Relaxed structures from a DFT study of these cases:
- a 2-atom Nb cluster on Ir(111)
- a single Nb adatom on Ir(111)
- a 3-atom Nb cluster on Ir(111)
- a 4-atom Nb cluster on Ir(111)
- a 5-atom Nb cluster on Ir(111)
- a 6-atom Nb cluster on Ir(111)

They can include metastable forms and reference structures, such as a clean host or a free molecule. Learned potentials proposed many of the starting structures, and made any amorphous part.

A slab (Ir64Nb4, net moment 1.5 μB), relaxed in RPBE with the first 32 atoms held:
68
Lattice="10.9924 0 0 5.4962 9.5197 0 0 0 25.4431" pbc="T T F"
Ir 1.375 0.794 2.027
Ir 4.122 0.794 2.027
Ir 6.871 0.794 2.027
Ir 9.619 0.794 2.027
Ir 2.748 3.173 2.027
Ir 5.496 3.173 2.027
Ir 8.244 3.173 2.027
Ir 10.992 3.173 2.027
Ir 4.122 5.553 2.027
Ir 6.871 5.553 2.027
Ir 9.619 5.553 2.027
Ir 12.367 5.553 2.027
Ir 5.496 7.933 2.027
Ir 8.244 7.933 2.027
Ir 10.992 7.933 2.027
Ir 13.74 7.933 2.027
Ir 2.748 1.586 4.272
Ir 5.496 1.586 4.272
Ir 8.244 1.586 4.272
Ir 10.992 1.586 4.272
Ir 4.122 3.966 4.272
Ir 6.871 3.966 4.272
Ir 9.619 3.966 4.272
Ir 12.367 3.966 4.272
Ir 5.496 6.347 4.272
Ir 8.244 6.347 4.272
Ir 10.992 6.347 4.272
Ir 13.74 6.347 4.272
Ir 6.871 8.727 4.272
Ir 9.619 8.727 4.272
Ir 12.367 8.727 4.272
Ir 15.115 8.727 4.272
Ir 5.497 0 6.477
Ir 8.252 -0.001 6.475
Ir 1.374 2.38 6.474
Ir 4.128 2.388 6.474
Ir 6.873 2.395 6.48
Ir 9.613 2.383 6.477
Ir 2.762 4.771 6.493
Ir 5.502 4.768 6.474
Ir 8.236 4.764 6.475
Ir 10.987 4.763 6.477
Ir 4.127 7.137 6.467
Ir 6.866 7.131 6.474
Ir 9.607 7.13 6.481
Ir 12.37 7.134 6.475
Ir 5.494 9.502 6.493
Ir 8.24 9.511 6.474
Ir 1.38 0.821 8.683
Ir 4.117 0.796 8.68
Ir 6.858 0.788 8.681
Ir 9.615 0.798 8.69
Ir 2.727 3.154 8.683
Ir 11.014 3.161 8.696
Ir 12.361 5.554 8.69
Ir 10.991 7.946 8.681
Ir 5.469 3.112 8.774
Ir 8.247 3.072 8.796
Ir 4.082 5.515 8.818
Ir 6.881 5.547 8.768
Ir 9.707 5.602 8.796
Ir 5.509 7.987 8.818
Ir 8.284 7.987 8.774
Ir 13.673 7.972 8.762
Nb 8.52 4.601 10.666
Nb 15.07 7.167 10.736
Nb 5.527 4.699 10.83
Nb 6.937 7.144 10.83

A slab (Ir64Nb4), relaxed in PBEsol with the first 32 atoms held:
68
Lattice="10.834 0 0 5.417 9.3825 0 0 0 25.0764" pbc="T T F"
Ir 1.355 0.782 1.998
Ir 4.063 0.782 1.998
Ir 6.772 0.782 1.998
Ir 9.48 0.782 1.998
Ir 2.708 3.127 1.998
Ir 5.417 3.127 1.998
Ir 8.125 3.127 1.998
Ir 10.834 3.127 1.998
Ir 4.063 5.473 1.998
Ir 6.772 5.473 1.998
Ir 9.48 5.473 1.998
Ir 12.188 5.473 1.998
Ir 5.417 7.819 1.998
Ir 8.125 7.819 1.998
Ir 10.834 7.819 1.998
Ir 13.542 7.819 1.998
Ir 2.708 1.564 4.21
Ir 5.417 1.564 4.21
Ir 8.125 1.564 4.21
Ir 10.834 1.564 4.21
Ir 4.063 3.909 4.21
Ir 6.772 3.909 4.21
Ir 9.48 3.909 4.21
Ir 12.189 3.909 4.21
Ir 5.417 6.255 4.21
Ir 8.125 6.255 4.21
Ir 10.834 6.255 4.21
Ir 13.542 6.255 4.21
Ir 6.772 8.601 4.21
Ir 9.48 8.601 4.21
Ir 12.188 8.601 4.21
Ir 14.897 8.601 4.21
Ir 5.417 0 6.388
Ir 8.132 0 6.388
Ir 1.355 2.345 6.387
Ir 9.477 2.348 6.388
Ir 4.066 2.352 6.389
Ir 6.773 2.359 6.391
Ir 2.717 4.7 6.4
Ir 5.422 4.697 6.384
Ir 8.122 4.693 6.385
Ir 10.831 4.693 6.388
Ir 4.066 7.035 6.378
Ir 6.769 7.03 6.384
Ir 9.469 7.029 6.391
Ir 12.191 7.031 6.388
Ir 5.414 9.371 6.4
Ir 8.122 9.376 6.389
Ir 1.359 0.805 8.562
Ir 4.058 0.785 8.559
Ir 6.76 0.777 8.557
Ir 9.476 0.783 8.568
Ir 2.691 3.112 8.562
Ir 5.393 3.08 8.632
Ir 10.851 3.118 8.574
Ir 6.772 5.473 8.629
Ir 12.185 5.476 8.568
Ir 10.833 7.831 8.557
Ir 8.154 7.863 8.632
Ir 13.484 7.852 8.622
Ir 8.126 3.035 8.657
Ir 4.032 5.437 8.673
Ir 9.56 5.519 8.657
Ir 5.433 7.863 8.673
Nb 8.35 4.562 10.517
Nb 14.885 7.046 10.604
Nb 5.441 4.671 10.719
Nb 6.801 7.025 10.72

A slab (Ir64Nb4, net moment 1 μB), relaxed in RPBE with the first 32 atoms held:
68
Lattice="10.9924 0 0 5.4962 9.5197 0 0 0 25.4431" pbc="T T F"
Ir 1.375 0.794 2.027
Ir 4.122 0.794 2.027
Ir 6.871 0.794 2.027
Ir 9.619 0.794 2.027
Ir 2.748 3.173 2.027
Ir 5.496 3.173 2.027
Ir 8.244 3.173 2.027
Ir 10.992 3.173 2.027
Ir 4.122 5.553 2.027
Ir 6.871 5.553 2.027
Ir 9.619 5.553 2.027
Ir 12.367 5.553 2.027
Ir 5.496 7.933 2.027
Ir 8.244 7.933 2.027
Ir 10.992 7.933 2.027
Ir 13.74 7.933 2.027
Ir 2.748 1.586 4.272
Ir 5.496 1.586 4.272
Ir 8.244 1.586 4.272
Ir 10.992 1.586 4.272
Ir 4.122 3.966 4.272
Ir 6.871 3.966 4.272
Ir 9.619 3.966 4.272
Ir 12.367 3.966 4.272
Ir 5.496 6.347 4.272
Ir 8.244 6.347 4.272
Ir 10.992 6.347 4.272
Ir 13.74 6.347 4.272
Ir 6.871 8.727 4.272
Ir 9.619 8.727 4.272
Ir 12.367 8.727 4.272
Ir 15.115 8.727 4.272
Ir 2.748 0 6.464
Ir 5.503 -0.001 6.469
Ir 10.986 0 6.469
Ir 4.125 2.386 6.469
Ir 6.865 2.377 6.48
Ir 9.623 2.377 6.48
Ir 12.364 2.386 6.469
Ir 5.473 4.774 6.502
Ir 8.245 4.765 6.48
Ir 11.016 4.774 6.502
Ir 13.741 4.772 6.476
Ir 6.867 7.134 6.469
Ir 9.622 7.134 6.469
Ir 12.377 7.134 6.476
Ir 15.104 7.134 6.475
Ir 13.741 9.493 6.502
Ir 1.378 0.791 8.671
Ir 4.119 0.791 8.671
Ir 6.859 0.815 8.69
Ir 9.63 0.815 8.69
Ir 2.748 3.106 8.699
Ir 5.509 3.153 8.69
Ir 8.244 3.173 8.674
Ir 10.98 3.153 8.69
Ir 6.895 5.552 8.69
Ir 9.594 5.552 8.69
Ir 8.245 7.937 8.671
Ir 5.555 7.967 8.697
Ir 10.934 7.967 8.698
Ir 4.182 5.519 8.876
Ir 12.307 5.519 8.876
Ir 13.741 8.002 8.875
Nb 2.749 4.609 10.804
Nb 4.256 7.218 10.804
Nb 12.234 7.218 10.803
Nb 13.741 6.349 12.65

A slab (Ir64Nb4), relaxed in PBEsol with the first 32 atoms held:
68
Lattice="10.834 0 0 5.417 9.3825 0 0 0 25.0764" pbc="T T F"
Ir 1.355 0.782 1.998
Ir 4.063 0.782 1.998
Ir 6.772 0.782 1.998
Ir 9.48 0.782 1.998
Ir 2.708 3.127 1.998
Ir 5.417 3.127 1.998
Ir 8.125 3.127 1.998
Ir 10.834 3.127 1.998
Ir 4.063 5.473 1.998
Ir 6.772 5.473 1.998
Ir 9.48 5.473 1.998
Ir 12.188 5.473 1.998
Ir 5.417 7.819 1.998
Ir 8.125 7.819 1.998
Ir 10.834 7.819 1.998
Ir 13.542 7.819 1.998
Ir 2.708 1.564 4.21
Ir 5.417 1.564 4.21
Ir 8.125 1.564 4.21
Ir 10.834 1.564 4.21
Ir 4.063 3.909 4.21
Ir 6.772 3.909 4.21
Ir 9.48 3.909 4.21
Ir 12.189 3.909 4.21
Ir 5.417 6.255 4.21
Ir 8.125 6.255 4.21
Ir 10.834 6.255 4.21
Ir 13.542 6.255 4.21
Ir 6.772 8.601 4.21
Ir 9.48 8.601 4.21
Ir 12.188 8.601 4.21
Ir 14.897 8.601 4.21
Ir 2.709 0 6.378
Ir 5.422 0 6.382
Ir 10.829 0 6.381
Ir 4.066 2.35 6.381
Ir 6.768 2.344 6.391
Ir 9.483 2.344 6.391
Ir 12.186 2.35 6.381
Ir 5.398 4.702 6.41
Ir 8.126 4.695 6.391
Ir 10.853 4.702 6.41
Ir 13.543 4.703 6.387
Ir 6.769 7.033 6.381
Ir 9.482 7.033 6.381
Ir 12.199 7.031 6.387
Ir 14.887 7.031 6.386
Ir 13.543 9.361 6.41
Ir 1.358 0.78 8.551
Ir 4.059 0.78 8.551
Ir 6.76 0.801 8.569
Ir 9.491 0.801 8.569
Ir 2.709 3.069 8.563
Ir 5.428 3.108 8.569
Ir 8.126 3.127 8.554
Ir 10.823 3.108 8.569
Ir 6.793 5.473 8.569
Ir 9.458 5.473 8.569
Ir 5.467 7.848 8.563
Ir 8.126 7.823 8.551
Ir 10.784 7.848 8.563
Ir 4.116 5.443 8.729
Ir 12.135 5.443 8.73
Ir 13.543 7.88 8.73
Nb 2.709 4.53 10.648
Nb 4.203 7.118 10.648
Nb 12.049 7.118 10.649
Nb 13.542 6.256 12.412

A slab (Ir64Nb5, net moment 3.3 μB), relaxed in r2SCAN+rVV10 with the first 32 atoms held:
69
Lattice="10.8442 0 0 5.4221 9.3913 0 0 0 25.1" pbc="T T F"
Ir 1.356 0.783 2
Ir 4.067 0.783 2
Ir 6.778 0.783 2
Ir 9.489 0.783 2
Ir 2.711 3.13 2
Ir 5.422 3.13 2
Ir 8.133 3.13 2
Ir 10.844 3.13 2
Ir 4.067 5.478 2
Ir 6.778 5.478 2
Ir 9.489 5.478 2
Ir 12.2 5.478 2
Ir 5.422 7.826 2
Ir 8.133 7.826 2
Ir 10.844 7.826 2
Ir 13.555 7.826 2
Ir 2.711 1.565 4.214
Ir 5.422 1.565 4.214
Ir 8.133 1.565 4.214
Ir 10.844 1.565 4.214
Ir 4.067 3.913 4.214
Ir 6.778 3.913 4.214
Ir 9.489 3.913 4.214
Ir 12.2 3.913 4.214
Ir 5.422 6.261 4.214
Ir 8.133 6.261 4.214
Ir 10.844 6.261 4.214
Ir 13.555 6.261 4.214
Ir 6.778 8.609 4.214
Ir 9.489 8.609 4.214
Ir 12.2 8.609 4.214
Ir 14.911 8.609 4.214
Ir 2.695 0 6.405
Ir 5.426 0.003 6.395
Ir 8.149 0.009 6.402
Ir 10.841 0.004 6.39
Ir 12.191 2.348 6.389
Ir 4.065 2.351 6.39
Ir 6.793 2.357 6.402
Ir 9.504 2.357 6.399
Ir 5.424 4.69 6.384
Ir 8.136 4.691 6.39
Ir 10.84 4.689 6.389
Ir 13.545 4.69 6.386
Ir 6.788 7.05 6.38
Ir 9.481 7.029 6.405
Ir 12.202 7.04 6.39
Ir 14.906 7.048 6.384
Ir 4.086 0.774 8.574
Ir 6.752 0.768 8.569
Ir 5.415 3.124 8.577
Ir 4.056 5.472 8.562
Ir 6.706 5.504 8.625
Ir 5.409 7.751 8.625
Ir 8.138 7.829 8.579
Ir 10.846 7.847 8.574
Ir 13.547 7.823 8.577
Ir 1.398 0.744 8.685
Ir 9.432 0.779 8.716
Ir 8.102 3.083 8.716
Ir 10.86 3.139 8.692
Ir 2.782 3.151 8.652
Ir 9.476 5.534 8.685
Ir 12.253 5.53 8.652
Nb 7.989 4.673 10.59
Nb 16.175 9.278 10.59
Nb 1.546 2.304 10.658
Nb 10.902 4.882 10.657
Nb 9.588 2.405 10.89

A slab (Ir64Nb5), relaxed in r2SCAN+rVV10 with the first 32 atoms held:
69
Lattice="10.8442 0 0 5.4221 9.3913 0 0 0 25.1" pbc="T T F"
Ir 1.356 0.783 2
Ir 4.067 0.783 2
Ir 6.778 0.783 2
Ir 9.489 0.783 2
Ir 2.711 3.13 2
Ir 5.422 3.13 2
Ir 8.133 3.13 2
Ir 10.844 3.13 2
Ir 4.067 5.478 2
Ir 6.778 5.478 2
Ir 9.489 5.478 2
Ir 12.2 5.478 2
Ir 5.422 7.826 2
Ir 8.133 7.826 2
Ir 10.844 7.826 2
Ir 13.555 7.826 2
Ir 2.711 1.565 4.214
Ir 5.422 1.565 4.214
Ir 8.133 1.565 4.214
Ir 10.844 1.565 4.214
Ir 4.067 3.913 4.214
Ir 6.778 3.913 4.214
Ir 9.489 3.913 4.214
Ir 12.2 3.913 4.214
Ir 5.422 6.261 4.214
Ir 8.133 6.261 4.214
Ir 10.844 6.261 4.214
Ir 13.555 6.261 4.214
Ir 6.778 8.609 4.214
Ir 9.489 8.609 4.214
Ir 12.2 8.609 4.214
Ir 14.911 8.609 4.214
Ir 2.705 0.009 6.394
Ir 8.127 0.016 6.375
Ir 4.078 2.35 6.379
Ir 9.472 2.345 6.375
Ir 1.36 2.353 6.386
Ir 6.759 2.359 6.418
Ir 2.724 4.688 6.399
Ir 5.426 4.685 6.378
Ir 8.138 4.692 6.385
Ir 10.855 4.696 6.4
Ir 4.065 7.037 6.387
Ir 6.767 7.045 6.394
Ir 9.495 7.04 6.396
Ir 12.205 7.034 6.4
Ir 5.429 9.388 6.405
Ir 10.85 9.39 6.385
Ir 4.069 0.721 8.609
Ir 1.336 0.765 8.602
Ir 6.787 0.775 8.571
Ir 9.479 0.788 8.561
Ir 2.657 3.105 8.638
Ir 8.145 3.127 8.572
Ir 10.799 3.13 8.618
Ir 4.063 5.539 8.639
Ir 6.833 5.508 8.608
Ir 9.486 5.492 8.576
Ir 8.133 7.827 8.565
Ir 10.832 7.822 8.576
Ir 5.428 7.852 8.602
Ir 13.534 7.865 8.618
Ir 5.439 3.122 8.758
Ir 12.191 5.484 8.849
Nb 3.93 2.257 10.64
Nb 5.436 4.86 10.639
Nb 12.208 3.737 10.715
Nb 13.713 6.34 10.716
Nb 3.4 4.298 12.269

A slab (Ir64Nb5, net moment 1.7 μB), relaxed in RPBE with the first 32 atoms held:
69
Lattice="10.9924 0 0 5.4962 9.5197 0 0 0 25.4431" pbc="T T F"
Ir 1.375 0.794 2.027
Ir 4.122 0.794 2.027
Ir 6.871 0.794 2.027
Ir 9.619 0.794 2.027
Ir 2.748 3.173 2.027
Ir 5.496 3.173 2.027
Ir 8.244 3.173 2.027
Ir 10.992 3.173 2.027
Ir 4.122 5.553 2.027
Ir 6.871 5.553 2.027
Ir 9.619 5.553 2.027
Ir 12.367 5.553 2.027
Ir 5.496 7.933 2.027
Ir 8.244 7.933 2.027
Ir 10.992 7.933 2.027
Ir 13.74 7.933 2.027
Ir 2.748 1.586 4.272
Ir 5.496 1.586 4.272
Ir 8.244 1.586 4.272
Ir 10.992 1.586 4.272
Ir 4.122 3.966 4.272
Ir 6.871 3.966 4.272
Ir 9.619 3.966 4.272
Ir 12.367 3.966 4.272
Ir 5.496 6.347 4.272
Ir 8.244 6.347 4.272
Ir 10.992 6.347 4.272
Ir 13.74 6.347 4.272
Ir 6.871 8.727 4.272
Ir 9.619 8.727 4.272
Ir 12.367 8.727 4.272
Ir 15.115 8.727 4.272
Ir 2.73 0.001 6.489
Ir 5.5 0.002 6.478
Ir 8.262 0.01 6.488
Ir 10.989 0.006 6.475
Ir 4.12 2.383 6.473
Ir 6.888 2.39 6.488
Ir 9.635 2.39 6.483
Ir 12.358 2.38 6.473
Ir 5.5 4.753 6.469
Ir 8.248 4.754 6.475
Ir 10.988 4.752 6.473
Ir 13.732 4.755 6.47
Ir 6.881 7.146 6.466
Ir 9.61 7.123 6.489
Ir 12.368 7.136 6.473
Ir 15.11 7.146 6.469
Ir 4.14 0.785 8.684
Ir 6.842 0.777 8.683
Ir 5.483 3.165 8.689
Ir 4.11 5.546 8.673
Ir 6.796 5.58 8.748
Ir 5.482 7.855 8.748
Ir 8.249 7.936 8.692
Ir 13.727 7.926 8.689
Ir 10.994 7.953 8.684
Ir 1.419 0.759 8.816
Ir 9.553 0.795 8.85
Ir 8.213 3.115 8.85
Ir 2.812 3.187 8.763
Ir 11.007 3.182 8.794
Ir 9.612 5.609 8.816
Ir 12.411 5.602 8.762
Nb 8.094 4.732 10.697
Nb 16.39 9.403 10.698
Nb 1.525 2.377 10.823
Nb 11.067 4.892 10.823
Nb 9.801 2.485 11.084

A slab (Ir64Nb5, net moment 1.2 μB), relaxed in PBEsol with the first 32 atoms held:
69
Lattice="10.834 0 0 5.417 9.3825 0 0 0 25.0764" pbc="T T F"
Ir 1.355 0.782 1.998
Ir 4.063 0.782 1.998
Ir 6.772 0.782 1.998
Ir 9.48 0.782 1.998
Ir 2.708 3.127 1.998
Ir 5.417 3.127 1.998
Ir 8.125 3.127 1.998
Ir 10.834 3.127 1.998
Ir 4.063 5.473 1.998
Ir 6.772 5.473 1.998
Ir 9.48 5.473 1.998
Ir 12.188 5.473 1.998
Ir 5.417 7.819 1.998
Ir 8.125 7.819 1.998
Ir 10.834 7.819 1.998
Ir 13.542 7.819 1.998
Ir 2.708 1.564 4.21
Ir 5.417 1.564 4.21
Ir 8.125 1.564 4.21
Ir 10.834 1.564 4.21
Ir 4.063 3.909 4.21
Ir 6.772 3.909 4.21
Ir 9.48 3.909 4.21
Ir 12.189 3.909 4.21
Ir 5.417 6.255 4.21
Ir 8.125 6.255 4.21
Ir 10.834 6.255 4.21
Ir 13.542 6.255 4.21
Ir 6.772 8.601 4.21
Ir 9.48 8.601 4.21
Ir 12.188 8.601 4.21
Ir 14.897 8.601 4.21
Ir 2.694 0.001 6.397
Ir 5.42 0.002 6.39
Ir 8.139 0.007 6.398
Ir 10.832 0.005 6.386
Ir 4.061 2.348 6.385
Ir 12.183 2.345 6.382
Ir 6.784 2.354 6.398
Ir 9.495 2.354 6.39
Ir 5.421 4.685 6.383
Ir 8.129 4.686 6.386
Ir 10.831 4.687 6.382
Ir 13.535 4.687 6.382
Ir 6.782 7.043 6.379
Ir 9.473 7.024 6.397
Ir 12.189 7.035 6.385
Ir 14.893 7.043 6.383
Ir 4.077 0.775 8.564
Ir 6.745 0.766 8.562
Ir 2.767 3.141 8.629
Ir 5.406 3.121 8.57
Ir 4.053 5.467 8.553
Ir 6.706 5.499 8.614
Ir 12.229 5.517 8.628
Ir 5.406 7.749 8.614
Ir 8.13 7.821 8.572
Ir 10.835 7.835 8.564
Ir 13.531 7.812 8.57
Ir 1.396 0.752 8.677
Ir 9.418 0.784 8.699
Ir 8.097 3.072 8.699
Ir 10.849 3.136 8.658
Ir 9.475 5.524 8.677
Nb 7.988 4.649 10.557
Nb 16.146 9.284 10.557
Nb 1.491 2.339 10.674
Nb 10.897 4.812 10.674
Nb 9.631 2.433 10.912

A slab (Ir64Nb5), relaxed in RPBE with the first 32 atoms held:
69
Lattice="10.9924 0 0 5.4962 9.5197 0 0 0 25.4431" pbc="T T F"
Ir 1.375 0.794 2.027
Ir 4.122 0.794 2.027
Ir 6.871 0.794 2.027
Ir 9.619 0.794 2.027
Ir 2.748 3.173 2.027
Ir 5.496 3.173 2.027
Ir 8.244 3.173 2.027
Ir 10.992 3.173 2.027
Ir 4.122 5.553 2.027
Ir 6.871 5.553 2.027
Ir 9.619 5.553 2.027
Ir 12.367 5.553 2.027
Ir 5.496 7.933 2.027
Ir 8.244 7.933 2.027
Ir 10.992 7.933 2.027
Ir 13.74 7.933 2.027
Ir 2.748 1.586 4.272
Ir 5.496 1.586 4.272
Ir 8.244 1.586 4.272
Ir 10.992 1.586 4.272
Ir 4.122 3.966 4.272
Ir 6.871 3.966 4.272
Ir 9.619 3.966 4.272
Ir 12.367 3.966 4.272
Ir 5.496 6.347 4.272
Ir 8.244 6.347 4.272
Ir 10.992 6.347 4.272
Ir 13.74 6.347 4.272
Ir 6.871 8.727 4.272
Ir 9.619 8.727 4.272
Ir 12.367 8.727 4.272
Ir 15.115 8.727 4.272
Ir 2.742 0.01 6.478
Ir 5.502 0 6.469
Ir 8.238 0.015 6.46
Ir 1.38 2.386 6.471
Ir 4.133 2.383 6.464
Ir 6.85 2.392 6.504
Ir 9.602 2.378 6.46
Ir 5.499 4.749 6.464
Ir 2.763 4.751 6.482
Ir 8.247 4.755 6.469
Ir 11.005 4.762 6.485
Ir 4.12 7.132 6.471
Ir 6.858 7.14 6.478
Ir 9.624 7.136 6.478
Ir 12.371 7.128 6.485
Ir 5.502 9.516 6.488
Ir 4.123 0.73 8.73
Ir 1.352 0.774 8.713
Ir 6.88 0.782 8.686
Ir 9.608 0.799 8.673
Ir 8.258 3.17 8.685
Ir 10.945 3.174 8.737
Ir 6.926 5.584 8.731
Ir 9.612 5.569 8.688
Ir 8.244 7.933 8.676
Ir 10.976 7.931 8.688
Ir 5.502 7.962 8.713
Ir 13.716 7.974 8.737
Ir 2.686 3.147 8.759
Ir 4.114 5.62 8.76
Ir 5.513 3.162 8.884
Ir 12.347 5.564 8.989
Nb 3.976 2.305 10.775
Nb 5.488 4.921 10.774
Nb 12.388 3.796 10.86
Nb 13.899 6.412 10.861
Nb 3.441 4.359 12.425

A slab (Ir64Nb5), relaxed in PBEsol with the first 32 atoms held:
69
Lattice="10.834 0 0 5.417 9.3825 0 0 0 25.0764" pbc="T T F"
Ir 1.355 0.782 1.998
Ir 4.063 0.782 1.998
Ir 6.772 0.782 1.998
Ir 9.48 0.782 1.998
Ir 2.708 3.127 1.998
Ir 5.417 3.127 1.998
Ir 8.125 3.127 1.998
Ir 10.834 3.127 1.998
Ir 4.063 5.473 1.998
Ir 6.772 5.473 1.998
Ir 9.48 5.473 1.998
Ir 12.188 5.473 1.998
Ir 5.417 7.819 1.998
Ir 8.125 7.819 1.998
Ir 10.834 7.819 1.998
Ir 13.542 7.819 1.998
Ir 2.708 1.564 4.21
Ir 5.417 1.564 4.21
Ir 8.125 1.564 4.21
Ir 10.834 1.564 4.21
Ir 4.063 3.909 4.21
Ir 6.772 3.909 4.21
Ir 9.48 3.909 4.21
Ir 12.189 3.909 4.21
Ir 5.417 6.255 4.21
Ir 8.125 6.255 4.21
Ir 10.834 6.255 4.21
Ir 13.542 6.255 4.21
Ir 6.772 8.601 4.21
Ir 9.48 8.601 4.21
Ir 12.188 8.601 4.21
Ir 14.897 8.601 4.21
Ir 2.702 0.009 6.391
Ir 8.121 0.014 6.372
Ir 1.358 2.349 6.381
Ir 4.074 2.347 6.374
Ir 9.465 2.343 6.372
Ir 6.754 2.355 6.411
Ir 2.72 4.684 6.393
Ir 5.421 4.681 6.374
Ir 8.13 4.687 6.382
Ir 10.844 4.693 6.395
Ir 4.062 7.032 6.381
Ir 6.761 7.038 6.391
Ir 9.484 7.035 6.39
Ir 12.191 7.027 6.395
Ir 5.423 9.379 6.401
Ir 10.84 9.381 6.382
Ir 4.064 0.724 8.598
Ir 1.335 0.766 8.595
Ir 6.78 0.774 8.564
Ir 9.47 0.787 8.553
Ir 2.655 3.104 8.621
Ir 8.137 3.124 8.564
Ir 10.792 3.129 8.604
Ir 4.056 5.532 8.621
Ir 6.822 5.501 8.598
Ir 9.476 5.488 8.566
Ir 5.421 7.843 8.595
Ir 8.125 7.819 8.557
Ir 10.819 7.815 8.567
Ir 13.521 7.854 8.605
Ir 5.432 3.119 8.738
Ir 12.177 5.48 8.833
Nb 3.925 2.265 10.624
Nb 5.419 4.851 10.623
Nb 12.209 3.736 10.704
Nb 13.703 6.323 10.704
Nb 3.392 4.297 12.207

A slab (Ir64Nb6, net moment 2.2 μB), relaxed in r2SCAN+rVV10 with the first 32 atoms held:
70
Lattice="10.8442 0 0 5.4221 9.3913 0 0 0 25.1" pbc="T T F"
Ir 1.356 0.783 2
Ir 4.067 0.783 2
Ir 6.778 0.783 2
Ir 9.489 0.783 2
Ir 2.711 3.13 2
Ir 5.422 3.13 2
Ir 8.133 3.13 2
Ir 10.844 3.13 2
Ir 4.067 5.478 2
Ir 6.778 5.478 2
Ir 9.489 5.478 2
Ir 12.2 5.478 2
Ir 5.422 7.826 2
Ir 8.133 7.826 2
Ir 10.844 7.826 2
Ir 13.555 7.826 2
Ir 2.711 1.565 4.214
Ir 5.422 1.565 4.214
Ir 8.133 1.565 4.214
Ir 10.844 1.565 4.214
Ir 4.067 3.913 4.214
Ir 6.778 3.913 4.214
Ir 9.489 3.913 4.214
Ir 12.2 3.913 4.214
Ir 5.422 6.261 4.214
Ir 8.133 6.261 4.214
Ir 10.844 6.261 4.214
Ir 13.555 6.261 4.214
Ir 6.778 8.609 4.214
Ir 9.489 8.609 4.214
Ir 12.2 8.609 4.214
Ir 14.911 8.609 4.214
Ir 0.004 0.002 6.383
Ir 2.696 0.004 6.407
Ir 5.406 0.007 6.399
Ir 8.133 0.002 6.386
Ir 1.358 2.349 6.397
Ir 4.066 2.342 6.387
Ir 6.775 2.346 6.392
Ir 9.495 2.348 6.381
Ir 2.71 4.685 6.405
Ir 5.415 4.7 6.379
Ir 8.139 4.706 6.388
Ir 10.845 4.702 6.396
Ir 4.077 7.045 6.405
Ir 6.785 7.048 6.389
Ir 9.482 7.047 6.396
Ir 12.195 7.035 6.386
Ir 6.79 0.789 8.584
Ir 8.138 3.127 8.57
Ir 5.485 3.16 8.63
Ir 10.799 3.16 8.646
Ir 6.76 5.419 8.641
Ir 4.062 5.485 8.578
Ir 12.215 5.489 8.604
Ir 13.561 7.827 8.579
Ir 10.946 7.867 8.646
Ir 4.083 0.746 8.701
Ir 1.34 0.788 8.689
Ir 9.42 0.803 8.651
Ir 2.736 3.184 8.702
Ir 9.481 5.406 8.699
Ir 5.402 7.786 8.675
Ir 8.149 7.842 8.685
Nb 9.81 6.938 10.536
Nb 4.257 2.225 10.599
Nb 12.14 2.535 10.643
Nb 16.071 9.336 10.646
Nb 6.858 6.882 10.666
Nb 2.598 0.029 10.93

A slab (Ir64Nb6, net moment 4.8 μB), relaxed in r2SCAN+rVV10 with the first 32 atoms held:
70
Lattice="10.8442 0 0 5.4221 9.3913 0 0 0 25.1" pbc="T T F"
Ir 1.356 0.783 2
Ir 4.067 0.783 2
Ir 6.778 0.783 2
Ir 9.489 0.783 2
Ir 2.711 3.13 2
Ir 5.422 3.13 2
Ir 8.133 3.13 2
Ir 10.844 3.13 2
Ir 4.067 5.478 2
Ir 6.778 5.478 2
Ir 9.489 5.478 2
Ir 12.2 5.478 2
Ir 5.422 7.826 2
Ir 8.133 7.826 2
Ir 10.844 7.826 2
Ir 13.555 7.826 2
Ir 2.711 1.565 4.214
Ir 5.422 1.565 4.214
Ir 8.133 1.565 4.214
Ir 10.844 1.565 4.214
Ir 4.067 3.913 4.214
Ir 6.778 3.913 4.214
Ir 9.489 3.913 4.214
Ir 12.2 3.913 4.214
Ir 5.422 6.261 4.214
Ir 8.133 6.261 4.214
Ir 10.844 6.261 4.214
Ir 13.555 6.261 4.214
Ir 6.778 8.609 4.214
Ir 9.489 8.609 4.214
Ir 12.2 8.609 4.214
Ir 14.911 8.609 4.214
Ir 2.697 0 6.399
Ir 5.422 0 6.401
Ir 8.147 0 6.399
Ir 10.844 0.004 6.39
Ir 4.06 2.36 6.399
Ir 6.785 2.36 6.399
Ir 9.5 2.354 6.397
Ir 12.188 2.354 6.397
Ir 5.422 4.682 6.375
Ir 8.136 4.694 6.39
Ir 10.844 4.683 6.397
Ir 13.552 4.694 6.39
Ir 9.482 7.032 6.399
Ir 12.207 7.032 6.399
Ir 6.789 7.05 6.375
Ir 14.899 7.05 6.375
Ir 4.085 0.772 8.569
Ir 6.761 0.773 8.569
Ir 5.422 3.122 8.58
Ir 4.12 5.509 8.608
Ir 6.725 5.509 8.608
Ir 5.422 7.765 8.608
Ir 8.141 7.83 8.58
Ir 10.844 7.846 8.569
Ir 13.547 7.831 8.58
Ir 1.405 0.768 8.69
Ir 9.441 0.767 8.691
Ir 2.748 3.096 8.69
Ir 8.096 3.096 8.69
Ir 10.844 3.13 8.745
Ir 9.5 5.528 8.69
Ir 12.189 5.528 8.691
Nb 2.819 4.755 10.589
Nb 8.029 4.76 10.591
Nb 5.429 9.269 10.591
Nb 9.439 2.32 10.849
Nb 1.403 2.32 10.854
Nb 10.842 4.751 10.851
